r²SCAN gives the K5AuP2 (11-20) surface (space group R-3m, rhombohedral) (d_slab = 5.6 Å) (remark: doubtful: it includes the strain energy of another functional's geometry) a surface energy σ of 0.33 J m-2.
MACE-MPA-0 (machine-learned potential) gives LiAgSO4 (space group I-4, tetragonal) an elastic stiffness coefficient c44 of 11.15 GPa, a ν (Hill average) of 0.381, a speed of sound (longitudinal, polycrystalline) of 4.004 km/s, a polycrystalline shear wave velocity of 1.759 km/s and a Θ_D (elastic) of 240.6 K.
GGA-PBEsol predicts that a nanosheet of CoI3 (space group R-3, rhombohedral) (2 monolayers) has a harmonic mean of the directional hole effective masses of 4.660 mₑ.
GGA-PBEsol predicts that Y2Sc4Ge3O2 (space group I4/mmm, tetragonal) has an elastic stiffness coefficient c33 of 189.2 GPa, an elastic stiffness coefficient c44 of 57.15 GPa and a ν (Hill average) of 0.233.
optB88-vdW gives a neutral Se vacancy (next to 3 Ga) in a sheet of InGa3Se3S (48-atom cell) a calculated widest gap in the density of states around E_F of 1.056 eV and a calculated occupied-unoccupied gap of 1.056 eV.
HSEsol predicts that the ZrTiPdIn (110) surface (space group P4mm, tetragonal) (d_slab = 12.8 Å) has a work function Φ of 4.12 eV.
r²SCAN predicts that Sn2Zr3Se8 (space group C2/m, monoclinic) has a mean atomic volume of 28.5 A^3/atom.
HSE gives the CuCd2InSe4 (010) surface (space group Cm, monoclinic) (d_slab = 6.3 Å) an ionization potential (IP) of 5.46 eV.
HSE predicts that Co2Pt2Ni5 (space group C2/m, monoclinic) (remark: doubtful: it relaxed to a cell whose proportions differ from the given one's by over 8%) has a formation energy per atom of -0.29 eV atom⁻¹.
HSE gives the point defect Sn_{Hf} in HfB2 (space group P-3m1, trigonal) (on 1 of 18 sublattice sites) a density of states within about 0.4 eV of the Fermi energy of 0.098 states/eV per atom.
GGA-PBEsol gives the point defect Au_{Ni} in 2H-BaNiO3 (space group P63/mmc, hexagonal) (on 1 of 6 sublattice sites) a net spin magnetisation per cell of 1 Bohr magnetons and a maximum site-projected spin moment of 0.264 Bohr magnetons.
GGA-PBEsol predicts that MgZnS2 (space group Cm, monoclinic) has a conduction-band effective mass of 0.21 mₑ.
GGA-PBEsol gives LiTlSe2 (space group I-42d, tetragonal) a mean atomic volume of 26.7 A^3/atom.
GGA-PBEsol predicts that the neutral point defect Al_{Sb} (site 5 of 6) in InGa4AlSb6 (space group Pm, monoclinic) (24-atom supercell, referenced to the pure elements) has a formation energy of 1.38 eV.
rVV10 gives Ge substituting for Bi in Sr3Bi2Se6 (space group R-3m) (1 in 6) a ΔE_sub of 1.09 eV.
r²SCAN gives the (100) surface of YbFe2Ge2 (space group I4/mmm) (5.8 Å film) a work function Φ of 4.02 eV.